Calculated properties

formula, space group, case, functional, remark, result
rutile SnO2, -, "zinc replacing tin (Zn_Sn), charge -1, spin 1/2, about Cs symmetry, nucleus: Sn with 6 O at 2.06 to 2.07 Å, 3.72 Å from the atom with the most spin", HSE06, -, net spin on the atom (in its Voronoi cell) 0.000 electrons
beta-Ga2O3, C2/m, "fluorine–iron defect pair (F_O–Fe_Ga), charge +1, spin 5/2, on the O site with 3 Ga at a mean 1.91 Å and the Ga site with 6 O at a mean 2.00 Å, about C1 symmetry, nucleus: Fe with 5 O at 1.93 to 2.10 Å and 1 F at 2.19 Å, part of the defect and with the most spin", r²SCAN on HSE06 geometries, "transition-metal guests' couplings missed their lab check; the orbital term is left out, and may be large", isotropic ⁵⁷Fe hyperfine coupling a -15.6 MHz; axial ⁵⁷Fe hyperfine coupling b (A∥ = a + 2b) 0.18 MHz
gaseous SiH2(OSiH3), -, name: dihydrido(siloxo)silicon, binary-encounter-Bethe (BEB) theory on G0W0 levels//ωB97X-D3(BJ), not checked against measurements, electron energy at the peak of the ionization cross section 68 eV
"Hf0.5Zr0.5O2, tetragonal, S.G. P42/nmc, cation sites 3.12% Ba and 6.25% Ta", -, "σ = 0, single SQS configuration, Zr15Hf14Ta2BaO64", r²SCAN+rVV10, "this method missed its lab check; the tetragonal cell is distorted, and is tetragonal only on average", energy relative to the polar Pca21 phase 34.9 meV per formula unit
a-In-Ga-O (cation ratio In:Ga = 1:2), -, "Ga atom (bonded to 5 O; 3.42 Å from the defect) at interstitial H (charge -1; as H on metal; nearest metals Ga at 1.7 Å, Ga at 1.9 Å, In at 3.3 Å, Ga at 3.4 Å and Ga at 3.4 Å)", LAK on r²SCAN geometries, such values missed their lab check; a learned potential made the glass; usually not the lowest form at this charge, quadrupole coupling C_Q of ⁷¹Ga -25.2 MHz
YAG (Y3Al5O12), Ia-3d, Pd on Y's site, r²SCAN with HSE06 band edges, less sure for a partly filled d or f shell; an unsure finite-size correction; the carriers may be the host's own; a charge may not be stable; the host's gap may be too narrow, transition level above valence band (-2/-3) 5.87 eV; transition level below conduction band (-2/-3) 0.38 eV
"CoCl adsorbed on (110)-oriented, Al/Co-terminated CoAl after prior adsorption of 6.6 CH3 per nm²", -, periodic surface cell of 0.91 square nanometres, rev-vdW-DF2, this method missed its lab check on clean surfaces, "formation energy (against Co(s), HCl(g) and H2(g)) 0.03 eV"
"Si(SiH3)3–Cl + HF reaction in water (Si–Cl cleavage, cluster model of Si following a halogen etch)", -, "1 extra explicit H2O, 1 M etchant, associative mechanism", DLPNO-CCSD(T)/CBS//B3LYP-D4 plus ωB97M-V/SMD solvation, this method missed its lab check; the change with temperature is unreliable, "log10 of the Eyring rate per bond in s⁻¹ (80 °C, 1 mol/L of etchant) 3.1"
unsupported 6-cation-layer ZrO2 (101) slab cleaved from the tetragonal P42/nmc phase, -, "indexing cell 3.6 × 3.6 × 5.2 Å, adsorbates: none, defects per 45 Å² cell: 1 Mg_Zr and 1 V_O, dopant location: middle layers", one-shot HSE06 on r²SCAN+rVV10 orbitals and geometries, not checked against measurements; the doped film is only metastable; the k-mesh can miss a band edge, ionisation energy (face with the higher vacuum level) 7.90 eV; ionisation energy (face with the lower vacuum level) 7.55 eV; electron affinity (face with the higher vacuum level) 2.46 eV; electron affinity (face with the lower vacuum level) 2.11 eV; calculated band gap (counting any surface states) 5.44 eV
fluorinated wurtzite-phase ZnO(10-10) carrying 11.9 F/nm², -, "Cl atom (in Cl4Ta; bonded to Ta; one of 2 alike) of reacted TaCl5 (split into Cl4Ta (on F, O and Zn) and Cl (on Zn)), coverage 0.75 × 10¹⁴ cm⁻²", r²SCAN ΔSCF on r²SCAN+rVV10 geometries, "its lab check passed, but had no case like this; the surface is metastable, as it has a lower form; other products may be lower", "core-level Cl 2p3/2 binding energy (from the vacuum level of the adsorbate-free surface, calibrated to one measured line) 205.75 eV"
O vacancy with added F near the interface of orthorhombic Hf0.5Zr0.5O2(100) on amorphous SiO2, -, within orthorhombic-phase Hf0.5Zr0.5O2 at a distance of 1.8 Å from interface 1, HISS, one site in one model; the same calculation in HSE06 missed its lab check, transition level above valence band of orthorhombic Hf0.5Zr0.5O2 (+1/0) 5.68 eV
bare Cu(100), -, "C atom (in C5MoO5; bonded to O and Mo, and to Cu of the surface; one of 4 alike) of reacted Mo(CO)6 (split into C5MoO5 (on Cu) and CO (on Cu)), coverage 0.99 per nm²", RPBE ΔSCF on r²SCAN+rVV10 geometries, "its lab check passed, but had no case like this; other products may be lower", "core-level C 1s binding energy (from the Fermi level, calibrated to one measured line) 285.83 eV"
α-cristobalite SiO2(101) with single silanols (one OH per surface Si) at 4.9 per nm², -, "reaction O-BH2* + O3 → O-BH(OOOH)* (oxidant's insertion; following O-H* + BH3 → O-BH2* + H2; the grafted B is bonded to one O of the surface), 1.63 nm² simulation cell", RPBE//r²SCAN+rVV10, not checked against measurements, adsorption energy before reaction (negative if bound) 0.06 eV; reaction energy (from the separated reactants to the product) -3.39 eV
2H-AlN, -, "manganese replacing aluminum (Mn_Al), net spin moment: 3 μB for charge +1, 4 μB for charge 0", HISS, "such barriers missed their lab check, and real ones can be far lower", Marcus capture barrier (hole capture at charge 0) 0.11 eV
monoclinic HfO2, -, "niobium–fluorine defect pair (Nb_Hf–F_i), charge -1, spin 1/2, about C1 symmetry, nucleus: O with 1 Nb at 2.02 Å and 2 Hf at 2.08 to 2.13 Å, 2.02 Å from the atom with the most spin", PBEsol on HSE06 geometries, -, isotropic ¹⁷O hyperfine coupling a 3.42 MHz; axial ¹⁷O hyperfine coupling b (A∥ = a + 2b) -3.31 MHz; quadrupole coupling eQVzz/h of ¹⁷O -1.94 MHz; net spin on the atom (in its Voronoi cell) 0.024 electrons
ligand redistribution HfH2F2(g) + AlH3(g) → HfH3F(g) + AlH2F(g), -, -, r²SCAN-D4//ωB97X-D3(BJ), not checked against measurements, reaction enthalpy at 298 K 58.8 kJ/mol
amorphous In-Ga-Zn oxide (In:Ga:Zn = 4:2:3), -, "O atom (bonded to 4 In; 2.38 Å from the defect) at an O vacancy holding one H (charge -1; as H on metal; the missing O was bonded to 3 In and 1 Zn; nearest metals In at 2.0 Å, In at 2.0 Å, Zn at 2.3 Å, In at 2.7 Å and Zn at 3.2 Å)", r2SCAN, "not checked against measurements; a learned potential made the glass; it may ionize in a larger cell; metals trap two of the electrons, and in HSE06 such forms are almost never as stable as charge +1; without the cell's charged background, about 0.2 eV higher per unit of positive charge; with the core hole its sign may differ", initial-state O 1s binding-energy shift (relative to its element's mean in the defect-free film) -0.20 eV; initial-state O 1s binding-energy shift (relative to the same atom without the defect) -0.03 eV
SiO2/Al0.25Ga0.75N stack with interfaces on the polar Al0.25Ga0.75N faces, -, Al atom (bonded to 4 N at 1.89 to 1.92 Å; 5.6 Å from the defect's centre; 3.9 Å into the Al0.25Ga0.75N from the interface at the N face (000-1) of Al0.25Ga0.75N) at interstitial H (charge +1; 5.1 Å into the Al0.25Ga0.75N from the interface at the N face (000-1) of Al0.25Ga0.75N) in a stack, r²SCAN ΔSCF on HSE06 geometries, atoms' shifts narrowly missed their lab check; one small model of the interface; the frozen core made Al's shifts 12% off in test molecules; not converged with the cell's size, core-level Al 2p binding-energy shift (relative to the same atom without the defect) 0.14 eV
reaction AlH3(N(CH3)3)* → AlH3* + N(CH3)3* on Al/Sc-terminated Al3Sc(111) precovered with 2.5 (MeCp) per nm², -, periodic surface cell of 2.03 square nanometres, RPBE//rev-vdW-DF2, "the surface itself rearranges; the layer rearranges into a higher form than its reference, and a lower one may exist; may include a further rebuilding of the surface", energy of the transition state relative to the gas-phase reactant 0.89 eV
"vacancy-compensated Na-doped Pca2₁ HfO2, Na on 6.25% of cation sites and vacancies on 4.69% of O sites", -, "σ = 0, single SQS configuration, Hf30Na2O61", HSE06, not checked against measurements; the polar phase is strongly distorted, Hill bulk modulus 192 GPa; Hill shear modulus 89 GPa
3C-SiC, F-43m, "Fe on Si's site, 3C polytype, charge -1, spin 5/2, about Td symmetry, nucleus: Si with 4 C at 1.85 to 1.89 Å, 3.08 Å from the atom with the most spin, mean of 12 alike", PBEsol on HSE06 geometries, the isotropic part lacks core polarization, isotropic ²⁹Si hyperfine coupling a -5.07 MHz; axial ²⁹Si hyperfine coupling b (A∥ = a + 2b) -0.59 MHz
the aqueous cleavage of the Si-O bond of Si(OH)3-OPO(OH)2 (a cluster model of phosphosilicate glass) by water (helped by H3PO4), -, "3 further explicit waters, etchant at 1 mol/L, associative path", LC-ωPBE-D3(BJ)/SMD//B3LYP-D4, this method missed its lab check, Gibbs energy of the reactant complex relative to the separated reactants (25 °C) -17.8 kJ/mol; Gibbs energy of the product complex relative to the separated reactants (25 °C) -8.1 kJ/mol
"interstitial O near the SiO2/Si0.5Ge0.5(001) interface, with Si0.5Ge0.5 strained to match Si", -, "0.9 Å from interface 2 inside Si0.5Ge0.5, charge-dependent bonding: 2 Si at 0, 2 Si at -2", HSE06, one site in one model; the defect moves or rebonds away from this site, "net spin moment (charge state 0) 0.00 μB; length of the O atom's shortest bond, to Si (charge state 0) 1.623 Å; intrinsic atomic orbital (IAO) charge of the O atom (charge state 0) -0.92 e"
the reaction SiH3Br* → SiH3* + Br* on Mo(110), -, -, harmonic transition-state theory on optB88-vdW//rev-vdW-DF2, "the same calculation in rev-vdW-DF2 missed its lab check on barriers; the path may rise further; it probably has a faster way to split; only an estimate, as no saddle converged", "log10 of the forward rate constant in s⁻¹ (200 °C) 11.3; log10 of the forward rate constant in s⁻¹ (300 °C) 11.5; log10 of the forward rate constant in s⁻¹ (400 °C) 11.6; log10 of the backward rate constant in s⁻¹ (300 °C, per site at unit coverages) 0.8"